Crystal	System	Method	Remark	Result
180° domain wall on (010) in polar orthorhombic (Pca21) HfO2	wall model: tetragonal pattern reversed, polar layers in register (local Pbca symmetry), ε_biaxial = -1% across the polar axis	r2SCAN+rVV10	not checked against measurements	wall energy -58.6 mJ/m²; barrier for the whole wall to move one step (with oxygen staying in its cation tetrahedron) 563.0 mJ/m²; field that removes the barrier for the whole wall to move at 0 K (with oxygen staying in its cation tetrahedron) 34 MV/cm; change in polarization across the wall (with oxygen staying in its cation tetrahedron) 114.3 μC/cm²; expansion across the wall -3 pm
180° domain wall on (10-10) in R3c LiTaO3	the X wall	r2SCAN+rVV10	not checked against measurements; the cell's two walls differ	wall energy 93.7 mJ/m²; barrier for the whole wall to move one step 14.7 mJ/m²
180° DW on (31-40) in wurtzite-type BN	at -4% biaxial strain transverse to the polar axis, IDB* domain wall, kink-to-kink distance 3½ cells, step carried by the kinks already present	PBEsol	not checked against measurements	wall energy 1084.9 mJ/m²; change in polarization across the wall 458.7 μC/cm²
the 180° domain wall on (31-40) in wurtzite CuBr	an IDB* with a kink every 3½ cells, whose step moves those kinks, at +3% biaxial strain across the polar axis	LDA on r2SCAN+rVV10 geometries	not checked against measurements	wall energy 26.4 mJ/m²; barrier for the whole wall to move one step 28.3 mJ/m²
the 180° domain wall on (010) in polar orthorhombic (Pca21) ZrO2	with the tetragonal pattern reversed and the polar layers in register, which is locally Pbca	r2SCAN+rVV10	not checked against measurements	wall energy -22.6 mJ/m²; barrier for the whole wall to move one step (with oxygen crossing the cation plane) 184.1 mJ/m²; change in polarization across the wall (with oxygen crossing the cation plane) 132.8 μC/cm²; expansion across the wall -4 pm
180° DW on (11-20) in wurtzite-type Al0.667Sc0.167Ga0.167N	armchair IDB, one random alloy configuration, 240 sites	r2SCAN on r2SCAN+rVV10 geometries	not checked against measurements	wall energy 255 mJ/m²; mean barrier for the wall to move one step, held flat 255 mJ/m²
the 180° domain wall on (21-30) in wurtzite GaN	an IDB* with a kink every 2½ cells, whose step moves those kinks, at +5% biaxial strain across the polar axis	r2SCAN+rVV10	not checked against measurements	wall energy 284 mJ/m²; barrier for the whole wall to move one step 148.1 mJ/m²; field that removes the barrier for the whole wall to move at 0 K 21 MV/cm; change in polarization across the wall 234.5 μC/cm²
180° DW on (10-10) in wurtzite-type Al0.750Mg0.167Ta0.083N	zigzag inversion domain boundary (IDB*), single random configuration of 216 sites	HSE06 on r2SCAN+rVV10 geometries	not checked against measurements	wall energy 178 mJ/m²; mean barrier for the wall to move one step, held flat 323 mJ/m²